Calculated properties

At the r2SCAN+rVV10 with HSE06 band edges level, K2Se3 (110) on a RbHoSe2 (0001) substrate (remark: 4f levels left out) shows a VBM of K2Se3 relative to RbHoSe2 of -0.709 eV and a CBM of K2Se3 relative to RbHoSe2 of -1.79 eV. According to r2SCAN+rVV10 with HSE06 band edges, tetragonal ZrO2 (100) on a LiBr (100) substrate has a VBM of ZrO2 relative to LiBr of -0.855 eV and a CBM of ZrO2 relative to LiBr of -1.30 eV. At the r2SCAN+rVV10 with HSE06 band edges level, CuCrO2 (11-20) on a BaBr2 (001) substrate shows a VBM of CuCrO2 relative to BaBr2 of 1.35 eV and a CBM of CuCrO2 relative to BaBr2 of -0.581 eV. At the r2SCAN+rVV10 with HSE06 band edges level, DyNiSb (110) on a Ba2BiSbO6 (10-14) substrate (remark: 4f levels left out) shows a VBM of DyNiSb relative to Ba2BiSbO6 of 2.30 eV and a CBM of DyNiSb relative to Ba2BiSbO6 of 0.0257 eV.